Computed values

Compound	Space group	Case	Theory	Remark	E_vac − EF [eV]
PtAuAg2	R-3m	(11-20) surface, 5.6 Å film	r2SCAN	-	4.50
orthorhombic Ba1 Mg5 Pt2 (010)	Immm	12.2 Å film	PBEsol	-	3.18
LaRhNiSnAs	P4/nmm	(100) surface, 4.3 Å film	OFR2	-	3.87
hexagonal Ga1 Mg4 Pt2 Si1 (11-20)	P-6m2	4.3 Å film	PBEsol	-	3.96
tetragonal Nb5 W3 (110)	P4/mmm	9.1 Å film	HSE06	-	4.65
orthorhombic dihafnium nitride (010)	Pnnm	10.9 Å film	optB88-vdW	-	3.59
PdRhSe3	R-3	(10-10) surface, 7.3 Å film	HSE06	-	5.29
tetragonal Au2 Ca1 Si2 (100)	I4/mmm	8.6 Å film	PBEsol+D3(BJ)	-	4.20
rhombohedral Al3 Cu1 Ti4 (11-20)	R3m	7.1 Å film	HSE06	-	3.50
orthorhombic Ge6 Mo1 Nb2 (001)	C222	13.4 Å film	HSE06	-	4.19
orthorhombic Au1 La1 Zn2 (001)	Cmcm	13.5 Å film	HSE06	-	3.82
CrIr3	P63/mmc	(0001) surface, 4.3 Å film	vdW-DF-C09	-	4.87
orthorhombic Ga1 Se2 Y3 (010)	Immm	11.5 Å film	r2SCAN	-	3.40
Cu2 Pd1 Sc2	-	(110) film, about 12 Å thick (on the ordered crystal's own axes), with Au for the outermost Cu	r2SCAN	-	3.93
monoclinic Cr1 Mo8 W2 (100)	C2/m	22.9 Å film	LDA	-	4.04
cubic B1 Ir6 Zr2 (111)	Fm-3m	9.3 Å film	r2SCAN	-	5.21
orthorhombic Ba1 Ge2 Ru2 (010)	Fddd	13.1 Å film	GAM	-	3.66
rhombohedral Ni6 Ti7 (10-11)	R-3m	8.2 Å film	HISS	-	3.84
Sc2Ag2C	R-3m	(10-11) surface, 11.2 Å film	MVS	doubtful: the cells may differ in a second way, such as a distortion that only some of them made, so their differences needn't come from the stated change	2.97
N1 Ni1 Si1 Y1	-	(100) film, about 7 Å thick (on the ordered crystal's own axes)	HSE06	-	3.45
TiAlN2	R-3m	(11-20) surface, 4.3 Å film	r2SCAN	-	3.55
TiTaZnC	-	(11-20) film, about 9 Å thick (on the ordered crystal's own axes), with Zr for the outermost Ti	r2SCAN	-	2.94
trigonal Al1 Mo2 (10-11)	P-3m1	4.4 Å film	v2-sregTM	-	3.92
BaZn2AlGe	I4mm	(100) surface, 8.9 Å film	LDA	-	3.01
tetragonal Ag1 Au3 (100)	I4/mmm	4.1 Å film	r2SCAN	doubtful	4.97
Ni3Fe	P63/mmc	(0001) surface, 6.0 Å film	HSE06	doubtful: the result may have an error that comes from the set-up or the analysis	4.80
hexagonal Au6 Ba2 Sr1 (10-10)	P6/mmm	7.1 Å film	r²SCAN+SOC	-	3.12
WSeTe	C2/m	sheet, 4 layers	rev-vdW-DF2	-	4.82
Cs1 Mo3 Te3	-	(10-10) film, about 9 Å thick	LDA	doubtful	2.96
Ni1 S1 Se1	-	N_S defect in a sheet, 12.5% N	r2SCAN	doubtful	5.22
tetragonal Cu1 Pt2 (001)	I4/mmm	5.6 Å film	HSE12	-	5.98
Ag8Al	I4/mmm	(100) surface, 4.3 Å film	HISS	doubtful	4.06